Compound	Space group	Case	Theory	Remark	Volume [Å³/atom]
Cs2NaCoF6	No. 225	uniaxial [111] strain of -0.5%	PET-OMat-S (machine-learned potential)	-	16.8
FePb2SbO6	No. 123	pressurized to 4 GPa	MACE-MPA-0 (machine-learned potential)	-	13.0
pyrochlore lutetium stannate	-	-	DFT (PBEsol)	-	12.4
AuAgGa4	No. 31	-	PET-OMAD-S (machine-learned potential)	doubtful: it relaxed to a cell whose proportions differ from the given one's by over 8%	17.4
InBiO2	No. 99	-	PBE+D3(BJ)	-	18.2
CsInOS	No. 25	pressurized to 3 GPa	DFT (PBE)	-	26.0
CoCu	No. 187	uniaxial [11-20] strain of -0.8%	MEAM (force field)	-	11.6
NbZrN2	P3m1	-	vdW-DF	-	14.8